α-stannous sulfide [Pnma], +2% uniaxial strain along [001] by HISS -> calculated bandgap 1.6 eV; vs experiment: unstrained SnS (Pnma): band gap 1.07 eV
α-hafnium metal, +1% biaxial strain in the (10-10) plane, other dimensions held by HSE06 -> calculated bandgap 0.0 eV; vs experiment: unstrained Hf (hcp, P63/mmc): band gap 0 eV (a metal, no gap)
Ag₂HgSiSe₄ [I-42m], +6.75% shear strain between [110] and [001] by r2SCAN -> calculated bandgap 0.2 eV
Ge₂N₂O [Imm2], -0.8% biaxial strain in the (001) plane by r2SCAN -> calculated bandgap 3.3 eV
wurtzite carborundum, +1.5% shear strain between [1-100] and [11-20] by DD-r2SCANH -> calculated bandgap 3.5 eV; vs experiment: unstrained SiC (2H, P63mc): band gap 3.3 eV (298 K, indirect, approximate)
ordered PbS₀.₄Se₀.₆ [R3m] by PBEsol0+SOC -> calculated bandgap 1.8 eV
AlB₂N₃ [P3m1] by HSE06 -> calculated bandgap 4.4 eV
Ir₇Rh₂ [P-31m] by MS0 -> calculated bandgap 0.0 eV